a fit to the RPA's screening (on r2SCAN's bands) run on B20 ruthenium monosilicide finished: inverse screening length = 1.51 Å⁻¹
a fit to the RPA's screening (on r2SCAN's bands) run on BeZnGe₂N₄ (I4̄) finished: inverse screening length = 1.45 Å⁻¹
a fit to the RPA's screening (on r2SCAN's bands) run on GaSiO₃ (P3̄1m) finished: inverse screening length = 1.41 Å⁻¹
a fit to the RPA's screening (on r2SCAN's bands) run on PbBi4S7 (Cm) finished: inverse screening length = 1.21 Å⁻¹
a fit to the RPA's screening (on r2SCAN's bands) run on InZn₂CuSe₄ (I4̄2m) finished: inverse screening length = 1.22 Å⁻¹
a fit to the RPA's screening (on r2SCAN's bands) run on Al₈GaIn₃P₁₂ (P1) finished: inverse screening length = 1.20 Å⁻¹
a fit to the RPA's screening (on r2SCAN's bands) run on Cd3SiO5 (P4/nmm) finished: inverse screening length = 1.41 Å⁻¹
a fit to the RPA's screening (on r2SCAN's bands) run on ε-silver vanadium oxide (C2/m) finished: inverse screening length = 1.38 Å⁻¹
a fit to the RPA's screening (on r2SCAN's bands) run on ordered Cd₀.₂₅Zn₀.₇₅Se (P4̄3m) finished: inverse screening length = 1.20 Å⁻¹
a fit to the RPA's screening (on r2SCAN's bands) run on LaCuW2O8 (P-1) finished: inverse screening length = 1.36 Å⁻¹
a fit to the RPA's screening (on r2SCAN's bands) run on Al2SiTe (I-42d) finished: inverse screening length = 1.14 Å⁻¹
a fit to the RPA's screening (on r2SCAN's bands) run on Ca₂Ge₃O₈ (C2/m) finished: inverse screening length = 1.44 Å⁻¹
a fit to the RPA's screening (on r2SCAN's bands) run on Zn2SeS (I-42d) finished: inverse screening length = 1.25 Å⁻¹
a fit to the RPA's screening (on r2SCAN's bands) run on Na2Y2(PO4)2(SO4) (Cc) finished: inverse screening length = 1.33 Å⁻¹
a fit to the RPA's screening (on r2SCAN's bands) run on Zn2VN3 (Cmc21) finished: inverse screening length = 1.41 Å⁻¹
a fit to the RPA's screening (on r2SCAN's bands) run on HgMg₂Se₃ (Cmc2₁) finished: inverse screening length = 1.14 Å⁻¹